Calculated properties

We ran AM05 on tetragonal intermetallic Au12AgZn3 (space group P4/mmm, #123) and found that its density of states N(E) averaged over approximately E_F ± 0.4 eV is 0.281 states/eV per atom. When the point defect V_{C}[0] (next to 6 Hf) in rhombohedral titanium hafnium niobium carbide TiHf2NbC4 (space group R3m, #160) (32-atom cell) is calculated with PBEsol, the density of states N(E) averaged over approximately E_F ± 0.4 eV is 0.246 states/eV per atom.